Calculated properties

When the bound P–vacancy pair, with the vacancy on the C site, in TiC [Fm-3m, #225] (P coordinated by 6 Ti, vacancy formation energy included, P referenced to P2 gas and removed C to elemental C) is calculated with r2SCAN (remark: not checked against measurements), the solution energy (without zero-point energy) is 0.11 eV and the solution energy (with zero-point energy) is 0.17 eV.
When a Ga atom (neighbours O at 1.87, 1.92, 1.96 and 2.01 Å; nearest metal Zn at 2.76 Å; 2.02 Å from the defect) with the most spin in its sphere at an O vacancy with one H 2.6 Å away (charge 0; as H on metal; the missing O was bonded to 1 Ga and 3 Zn; the metals nearest to the vacant site are Ga at 2.0 Å, Zn at 2.3 Å, Zn at 2.6 Å, Zn at 2.8 Å and Zn at 3.3 Å) in InGaZnO4 in a low-density amorphous state at 5.53 g/cm³ is calculated with LAK on r2SCAN geometries (remark: not checked against measurements; a learned potential made the glass; the structure isn't a minimum in HSE06; it may ionize in a larger cell; the isotropic part lacks core polarization; this form is never the stable one in HSE06), the isotropic ⁶⁹Ga hyperfine coupling is 1439 MHz, the principal ⁶⁹Ga hyperfine value (smallest in size) is 1396 MHz, the principal ⁶⁹Ga hyperfine value (middle in size) is 1399 MHz and the principal ⁶⁹Ga hyperfine value (largest in size) is 1523 MHz.
We ran LAK on r2SCAN+rVV10 geometries on hexagonal 2H-MoSe2 (P63/mmc) with Mo sites 4.17% occupied by Hf (6.7×10²⁰ dopants/cm³) (layered crystal in bulk form, neutral dopant superlattice, r2SCAN+rVV10 cell parameters of the undoped host, SOC excluded) (remark: the same calculation in HSE06 missed its lab check; its carriers are neither clearly free nor bound) and found that its calculated change in the band gap on doping (between the host-like band edges) is -0.072 eV.
We ran RPBE on a pair made of substitutional carbon and fluorine at an interstitial site in Ge (at the measured lattice, charge +1, Cs symmetry, local vibrational mode: the 3rd highest of 4, mainly a stretch of Ge-F) and found that its harmonic wavenumber (64-site cell, one k-point) is 462 cm-1.
We ran r2SCAN on an O atom (bonded to 1 Ga and 2 Zn; 3.78 Å from the defect) at an O vacancy with one H 3.8 Å away (charge -1; as H on metal; the missing O was bonded to 2 Ga and 1 Zn; the metals nearest to the vacant site are Zn at 1.7 Å, Ga at 1.8 Å, Zn at 2.1 Å, Zn at 2.4 Å and Zn at 2.8 Å) in amorphous oxide of Ga and Zn in the atomic ratio 1:2 (remark: such values missed their lab check; a learned potential made the glass; metals trap two of the electrons, and in HSE06 such forms are almost never as stable as charge +1) and found that its quadrupole coupling C_Q of ¹⁷O is 5.31 MHz and its field-gradient asymmetry η is 0.16.
We ran ωB97M-V/C-PCM//B3LYP-D4 on the cleavage of the Si–O bond in the Hf silicate model cluster Si(OH)3-OHf(OH)3 by aqueous HF2⁻ (3 extra explicit H2O, [etchant] = 1 M, associative pathway) (remark: this method missed its lab check; the metal has fewer neighbors than in many solids, so may react far more easily than its film; the metal may hold too few waters; forms with a further bridge, which can be much lower, were left out) and found that its Gibbs energy barrier at 25 °C (largest rise from the reactants or any minimum reached first) is 60.8 kJ/mol and its log10 of the Eyring rate per bond in s⁻¹ (25 °C, 1 mol/L of etchant) is 2.1.
When a surface N atom (bonded to 5 Ti, and to Si of the adsorbate; 0.2 Å above the adsorbate-free surface's top heavy atom) beside the adsorbed product of the step Si2H6 → SiH3* + SiH3* on bare TiN(100) surface (coverage = 0.86/nm2) is calculated with r2SCAN ΔSCF on r2SCAN+rVV10 geometries (remark: its lab check passed, but had no case like this; the product may have lower forms), the core-level N 1s binding energy (from the Fermi level, calibrated to one measured line) is 397.79 eV, the core-level N 1s binding-energy shift (relative to the substrate's own line) is 0.57 eV, the initial-state part of the N 1s shift (relative to the substrate's own line) is 0.27 eV and the final-state (screening) part of the N 1s shift (relative to the substrate's own line) is 0.30 eV.
When a pair made of carbon on the oxygen site and magnesium on the aluminum site in alpha-Al2O3 [R-3c, #167] (charge 0, spin 1/2, about C1 symmetry, nucleus: O with 3 Al at 1.82 to 2.06 Å and 1 Mg at 2.05 Å, 2.54 Å from the atom with the most spin) is calculated with PBEsol on HSE06 geometries, the isotropic ¹⁷O hyperfine coupling a is -24.4 MHz, the axial ¹⁷O hyperfine coupling b (A∥ = a + 2b) is -10.4 MHz, the quadrupole coupling eQVzz/h of ¹⁷O is 2.16 MHz and the net spin on the atom (in its Voronoi cell) is 0.066 electrons.
When a 6-atom Fe cluster on bare AlN(10-10) (lowest form found, unreacted with the surface) is calculated with rev-vdW-DF2 (remark: the same calculation in r2SCAN+rVV10 missed its lab check; a larger cell may hold a lower, longer shape; the flat form isn't level), the binding energy per atom against isolated adatoms (positive if bound) is 1.16 eV, the energy to detach one atom as an isolated adatom is 1.24 eV, the energy per atom relative to the bulk metal is 1.33 eV, the binding energy per atom against free atoms (positive if bound) is 3.70 eV, the energy to split into adsorbed clusters of 4 and 2 atoms is 1.51 eV and the energy to split into adsorbed clusters of 3 and 3 atoms is 1.96 eV.
When a Ga atom (neighbours O at 1.83, 1.84 and 1.90 Å; nearest metal Zn at 2.91 Å; 1.83 Å from the defect) with the most spin in its sphere at an O vacancy (charge +1; the missing O was bonded to 1 In and 2 Ga; nearest metals Ga at 1.8 Å, In at 2.0 Å, Ga at 2.2 Å, Zn at 3.0 Å and In at 3.2 Å) in In-Ga-Zn oxide (amorphous, 2:3:1 metal atomic ratio) is calculated with LAK on r2SCAN geometries (remark: not checked against measurements; a learned potential made the glass; the isotropic part lacks core polarization; this form is never the stable one in HSE06), the isotropic ⁶⁹Ga hyperfine coupling is 1313 MHz, the principal ⁶⁹Ga hyperfine value (smallest in size) is 1241 MHz, the principal ⁶⁹Ga hyperfine value (middle in size) is 1246 MHz and the principal ⁶⁹Ga hyperfine value (largest in size) is 1452 MHz.
When ruthenium on the nickel site in Ni2Si [Pnma, #62] (most favorable crystallographically distinct site, rich conditions limited only by the pure elements or spontaneous vacancies, no other intermetallics or compounds included) is calculated with PBEsol on r2SCAN geometries (remark: not checked against measurements), the solution energy (Ni-rich, Ru from bulk Ru) is 0.22 eV and the solution energy (Si-rich, Ru from bulk Ru) is -0.72 eV.
We ran HSE06 on r2SCAN+rVV10 geometries on N-substituted o-Hf0.5Zr0.5O2 (Pca2₁, polar) with N on 3.12% of anion sites and compensating vacancies on 1.56% of O sites (epitaxial constraint: polar phase (001), biaxial strain 0%, orientation of lowest energy for this phase, 1 SQS, Hf16Zr16O61N2) (remark: not checked against measurements) and found that its calculated band gap (counting any defect levels) is 4.65 eV.
When a pair made of gallium on the tin site and antimony on the tin site in rutile SnO2 [P42/mnm, #136] (energetically preferred configuration in each charge state) is calculated with HSE06 (remark: the supercell may bias an open shell's anisotropy; not checked against measurements), the change in formation energy at a hydrostatic volume change of -1.5% (charge +1, Fermi level at the valence band top) is -122 meV, the change in formation energy at a hydrostatic volume change of +1.5% (charge +1, Fermi level at the valence band top) is 112 meV, the change in formation energy at -2% biaxial strain in the (001) plane (charge +1, Fermi level at the valence band top) is -181 meV, the change in formation energy at +2% biaxial strain in the (001) plane (charge +1, Fermi level at the valence band top) is 106 meV, the change in formation energy at -1% strain under uniaxial stress along [100] (charge +1, Fermi level at the valence band top) is -18 meV and the change in formation energy at +1% strain under uniaxial stress along [100] (charge +1, Fermi level at the valence band top) is 13 meV.
When an O atom (bonded to 3 In and 1 Ga; 2.94 Å from the defect) at interstitial H (charge -1; as a hydroxyl; nearest metals Ga at 2.5 Å, Zn at 2.7 Å, In at 2.7 Å, Ga at 3.0 Å and In at 3.0 Å) in In-Ga-Zn oxide (amorphous, 1:4:1 metal atomic ratio) is calculated with LAK on r2SCAN geometries (remark: such values missed their lab check; a learned potential made the glass; it may ionize in a larger cell; metals trap two of the electrons, and in HSE06 such forms are almost never as stable as charge +1; includes a lasting rearrangement of the glass), the quadrupole coupling C_Q of ¹⁷O is -2.28 MHz.
We ran r2SCAN on an O atom (bonded to 4 In; 2.53 Å from the defect) at an O vacancy holding two H (charge 0; as two H on metals; the missing O was bonded to 1 In and 3 Zn; nearest metals Zn at 1.8 Å, In at 1.8 Å, Zn at 2.2 Å, Zn at 2.7 Å and In at 3.2 Å) in amorphous oxide of In and Zn in the atomic ratio 1:2 (remark: such values missed their lab check; a learned potential made the glass) and found that its quadrupole coupling C_Q of ¹⁷O is -1.93 MHz and its field-gradient asymmetry η is 0.41.
When the gas-phase ligand exchange SiH(CH3)3 + GeH4 → SiH2(CH3)2 + GeH3CH3 is calculated with transition-state theory with Eckart tunneling on PBE0-D3(BJ)//ωB97X-D3(BJ) (remark: not checked against measurements), the log10 of the rate constant in cm³ molecule⁻¹ s⁻¹ (100 °C, high-pressure limit) is -57.1, the log10 of the rate constant in cm³ molecule⁻¹ s⁻¹ (200 °C, high-pressure limit) is -47.9, the log10 of the rate constant in cm³ molecule⁻¹ s⁻¹ (300 °C, high-pressure limit) is -41.8 and the log10 of the rate constant in cm³ molecule⁻¹ s⁻¹ (400 °C, high-pressure limit) is -37.6.